Simulation summary

Task: estimate the r2SCAN+rVV10 result for the reaction HfCl4 → HfCl4* (between the inhibitors) at a full inhibitor layer of pinacolborane (bound by HBpin + H* → BC6H12O2* + H2; 3.3 per nm²), less one molecule per cell, on amorphous HfO2 with 6.7 OH per 100 Å² of surface (1.19 nm² cell) (remark: not checked against measurements; one patch of a glass that a learned potential made; the top may be a constrained point on the way into the layer).
Answer: apparent barrier (transition state vs. separated reactants) -0.58 eV and reaction barrier from the adsorbed state 0.00 eV

Q: What does r2SCAN+rVV10 give for the reaction [C5H14NSi]* + TiBr4 → Br* + [C5H14NSi]TiBr3* at a full inhibitor layer of (dimethylamino)trimethylsilane (bound by SiMe3(NMe2) → SiC5H14N* + ½ H2; 1.9 per nm²) on bare Ru(0001) (1.57 nm² cell) (remark: not checked against measurements; from a constrained structure, not a true saddle; the top may be a constrained point on the way into the layer)?
A: The apparent barrier (transition state vs. separated reactants) is -0.87 eV.